Computed values

In3GaAlN5 (indium gallium aluminum nitride) (R3m), +3% biaxial strain in the (10-10) plane / PET-OMat-S (machine-learned potential) (remark: without LO-TO splitting) / maximum zone-center phonon frequency (no LO-TO splitting): 690 cm⁻¹
Hf2GeN (P63/mmc), -2.4% biaxial strain in the (0001) plane / HSE06 (remark: without LO-TO splitting) / maximum zone-center phonon frequency (no LO-TO splitting): 567 cm⁻¹
Cu2GeSe3 (copper germanium selenide) (Cmc21) / PBEsol (remark: without LO-TO splitting) / maximum zone-center phonon frequency (no LO-TO splitting): 271 cm⁻¹
Ni-Sn-Pb compound Ni3Sn2Pb (R32) / PBEsol / softest optical mode frequency at q = 0 (negative if unstable): 76.74 cm⁻¹